Computed values

[rev-vdW-DF2] an adlayer of atomic P on Mo/N-terminated β-Mo2N(001), 1.08 nm² cell: electron work function at a surface coverage of 0.9 nm⁻² = 4.43 eV, mean Bader partial charge summed over each adsorbate, at 0.9 adsorbates per square nanometer = -0.74 e, electron work function at a surface coverage of 3.7 nm⁻² = 4.96 eV, mean Bader partial charge summed over each adsorbate, at 3.7 adsorbates per square nanometer = -0.68 e, electron work function at a surface coverage of 5.6 nm⁻² = 5.15 eV, mean Bader partial charge summed over each adsorbate, at 5.6 adsorbates per square nanometer = -0.65 e
[RPBE on rescaled r2SCAN geometries] orthorhombic RhSi (#62), free-standing [001] nanowire (d = 0.47 nm), Rh₄Si₄ per period, 8 atoms in total (remark: this method missed its lab check on elements' work functions; partly reconstructed from the ideal cut; counted from a Fermi level inside its gap): work function = 4.16 eV
[r2SCAN+rVV10] pseudomorphic Ta on bare TiN(111), ending in Ti, 2 monolayers (remark: the slab's magnetism may be an artefact): work function = 4.89 eV, closest film–substrate contact to Ti, first film layer = 2.86 angstrom, first-layer Bader charge per atom = -0.26 e, size of the outermost atomic layer's Hirshfeld spin moment, per atom = 0.14 Bohr magnetons, d-band center of the top layer relative to the Fermi level = 1.22 eV
[RPBE//r2SCAN+rVV10] initially bare Ir(111), after adsorbing 15.7 Br per nm², 0.76 nm² cell (remark: a rebuilt layer, which a real surface needn't reach; r2SCAN+rVV10 missed its lab check on level shifts): work function = 6.25 eV, work-function difference, modified minus unmodified surface = 0.89 eV
[r2SCAN+rVV10] fully strained (unrelaxed in-plane) epitaxial Ir layer on Al(111), 2-monolayer film: work function = 5.85 eV, closest film–substrate contact to Al, first film layer = 2.55 angstrom, size of the outermost atomic layer's Hirshfeld spin moment, per atom = 0.27 Bohr magnetons, d-band center of the top layer relative to the Fermi level = -2.05 eV
[r2SCAN+rVV10] fully strained (unrelaxed in-plane) epitaxial Re layer on Ag(110), 2-monolayer film: work function = 4.89 eV, closest film–substrate contact to Ag, first film layer = 2.98 angstrom, first-layer Bader charge per atom = 0.02 e, size of the outermost atomic layer's Hirshfeld spin moment, per atom = 0.57 Bohr magnetons, d-band center of the top layer relative to the Fermi level = -0.74 eV
[rev-vdW-DF2] an adlayer of atomic I on Rh(111), 1.01 nm² cell: electron work function at a surface coverage of 4.0 nm⁻² = 4.45 eV, mean Bader partial charge summed over each adsorbate, at 4.0 adsorbates per square nanometer = -0.05 e, electron work function at a surface coverage of 5.0 nm⁻² = 4.50 eV, mean Bader partial charge summed over each adsorbate, at 5.0 adsorbates per square nanometer = -0.07 e, electron work function at a surface coverage of 6.0 nm⁻² = 4.68 eV, mean Bader partial charge summed over each adsorbate, at 6.0 adsorbates per square nanometer = -0.07 e
[r2SCAN+rVV10] fully strained (unrelaxed in-plane) epitaxial Rh layer on Ni(100), 3-monolayer film: work function = 5.31 eV, closest film–substrate contact to Ni, first film layer = 2.59 angstrom, first-layer Bader charge per atom = -0.08 e, size of the outermost atomic layer's Hirshfeld spin moment, per atom = 0.11 Bohr magnetons, d-band center of the top layer relative to the Fermi level = -2.19 eV
[r2SCAN+rVV10] disordered RuO2 layer on Ru(0001), with 3.8 OH per nm² (a model of ruthenium's native oxide), full inhibitor layer of acetic acid (bound by AcOH + OH* → C2H3O2* + H2O), 1.57 nm² cell, 3.8 molecules per nm² (remark: one patch of a glass that a learned potential made; sensitive to the site): work function = 4.45 eV
[r2SCAN+rVV10] TiN(100) slab, initially bare, with F surface coverage of 1.4 atoms per square nanometre, cell area 0.71 nm²: work function = 3.68 eV, work-function difference, modified minus unmodified surface = 0.88 eV
[rev-vdW-DF2] NH adlayer on the Al/Ru-terminated RuAl(110) surface, A = 1.01 nm²: electron work function at a surface coverage of 12.8 nm⁻² = 3.04 eV, mean Bader partial charge summed over each adsorbate, at 12.8 adsorbates per square nanometer = -1.07 e
[r2SCAN+rVV10] single Na atom on freestanding graphene with an alternating N/O-substituted divacancy of 4 rim atoms, adsorption geometry, 70-atom sheet under periodic boundary conditions: vacuum level on the atom's side minus Fermi level = 3.26 eV